First-principles data

Within r2SCAN+rVV10, orthorhombic cesium tetrachlorozincate in Pnma is found to have a splitting of the top two valence bands of 0.00 eV. rhombohedral barium hafnium sulfide in R-3 was studied in r2SCAN+rVV10, where its splitting of the top two valence bands equals 0.03 eV. Within r2SCAN+rVV10, trigonal MoS2Se4W2 in P3m1 is found to have a splitting of the top two valence bands of 0.02 eV. Within r2SCAN+rVV10, orthorhombic Bi2Cs2Se5Zn in Pnma is found to have a splitting of the top two valence bands of 0.00 eV.